Computed values

Ba2Ir2Ga5 (P4/mmm) by DFT-r2SCAN -> L* 69, CIELAB a* 0.00, CIELAB b* -3, C*_ab 3